[r2SCAN+D3(BJ)] monoclinic ScBr2I [C2/m, #12]: electron effective mass = 1.27 electron masses
[r2SCAN+rVV10] monoclinic ordered CrGaSe0.5S2.5 [Cm, #8]: electron effective mass = 0.90 electron masses
[r2SCAN] CsRbK4O2Cl2 [P4/m]: electron effective mass = 0.42 electron masses
[PBEsol] monoclinic FrRbK2Br2Cl2 [P2/m, #10]: electron effective mass = 0.38 electron masses
[r2SCAN+SOC] rhombohedral KLaSSe [R3m, #160]: electron effective mass = 0.68 electron masses
[r2SCAN] orthorhombic CaSrZnBi2 [Cmc21, #36] (remark: doubtful: the gap is so narrow that the bands may be inverted): electron effective mass = 0.05 electron masses
[vdW-DF3-opt2] tetragonal ordered Ga0.2Al0.8N [I4/m, #87]: electron effective mass = 0.47 electron masses
[HSE06] SrPtTeO6 [P312]: electron effective mass = 2.46 electron masses
[PBEsol] monoclinic CaInO2Cl [C2/m, #12]: electron effective mass = 0.40 electron masses
[r2SCAN] rhombohedral ScSiSe3 [R-3, #148], two-dimensional (2D) nanosheet, 4-layer: electron effective mass = 0.61 electron masses
[HSE12] trigonal GeGaSbSe [P3m1, #156] (remark: doubtful: the result may owe much to the strain of another method's geometry): electron effective mass = 0.16 electron masses
[r2SCAN] Sr2CaBN3 [P4/mmm]: electron effective mass = 0.32 electron masses
[HSE06+D3] monoclinic TaOI2 [C2/m, #12], two-dimensional (2D) nanosheet, 2-layer: electron effective mass = 0.60 electron masses
[r2SCAN] Bi3SbW2O12 [Cm] (remark: doubtful): electron effective mass = 1.89 electron masses
[HSE06] RbCdInI5Br [P1]: electron effective mass = 0.57 electron masses
[PBEsol] triclinic ordered OsSbTe0.25S0.75 [P1, #1] (remark: doubtful): electron effective mass = 0.86 electron masses
[vdW-DF-C09] monoclinic Cu2HfSe3 [P21/m, #11]: electron effective mass = 0.48 electron masses
[rVV10] monoclinic PoHgSe2 [C2/m, #12], two-dimensional (2D) nanosheet, 2-layer: electron effective mass = 0.40 electron masses
[PBEsol] tetragonal AgBSe2 [I-42d, #122]: electron effective mass = 0.37 electron masses
[LDA] triclinic ordered H2Al0.5In0.5Cl5 [P1, #1]: electron effective mass = 1.27 electron masses
[HSE12s] monoclinic TaMo3ReS10 [Cm, #8]: electron effective mass = 1.21 electron masses
[vdW-DF-C09] Li8ZnCdN4 [P2/m]: electron effective mass = 0.61 electron masses
[LDA] trigonal CdZn2STe2 [P3m1, #156]: electron effective mass = 0.07 electron masses
[PBEsol] rhombohedral CsIBr2 [R-3m, #166]: electron effective mass = 0.71 electron masses